Computed values

| Crystal | System | Theory | Remark | Thermodynamic energy threshold E$_{thr}$ at 0 K [eV] |
|---|---|---|---|---|
| gas-phase dissociative ionization e⁻ + CoCp(CO)(CNMe) → Co(CO)(CNMe)⁺ + Cp + 2 e⁻ | CNMe: methyl isocyanide | B2GP-PLYP-D3(BJ)//ωB97X-D3(BJ) | not checked against measurements | 10.18 |